Calculated properties

- ordered Hf0.5Zr0.5SiSe (space group Imma): PBEsol mean nearest-neighbour (NN) distance of hafnium for a coordination number of 9 2.792 Å